DFT results

Hg2Co2O2(SO4)2·H2O (Pbcm) by r²SCAN+U => largest spin moment within a sphere 2.62 μB, best other order less best altermagnet -0.6 meV per magnetic atom
La5MnOs3O16 (P-1) by r²SCAN+U => largest spin moment within a sphere 4.13 μB
Na3Ca2RhO6 (C2/m) by r2SCAN => largest spin moment within a sphere 0.97 μB
double perovskite CaMnTi2O6 (P4_2mc) by r²SCAN+U => largest spin moment within a sphere 4.21 μB, mean spin splitting in the top 1 eV of filled states 0.031 eV, mean spin splitting in the bottom 1 eV of empty states 0.009 eV, best other order less best altermagnet 1.9 meV per magnetic atom